Simulation summary

| Crystal | Space group | Method | Formation energy [eV per atom] |
|---|---|---|---|
| NbAuS₂ | #187 | DFT-r2SCAN | -0.95 |
| Na₂Zn₃Se₄O₁₂ | #15 | DFT-r2SCAN | -1.31 |
| ordered Sc₃In₀.₅Ga₀.₅ | #123 | DFT-r2SCAN | -0.36 |
| GdYO2S | P3m1 | DFT-r2SCAN | -3.47 |
| Fe₃Cr | #223 | DFT-r2SCAN | 0.10 |
| Ga₂Ni₃Y | #189 | DFT-r2SCAN | -0.57 |
| W₄V₅ | #164 | DFT-r2SCAN | -0.07 |
| Mn₁₇Sc₂ | #1 | DFT-r2SCAN | 0.01 |
| PdCa₃Sb₂ | #62 | r2SCAN+rVV10 | -1.13 |
| Ti(AsO4)F | C2/c | DFT-r2SCAN | -2.38 |
| In₂Ba₄O₇ | #63 | r2SCAN+rVV10 | -2.44 |
| ZnBa₈ | #69 | DFT-r2SCAN | 0.03 |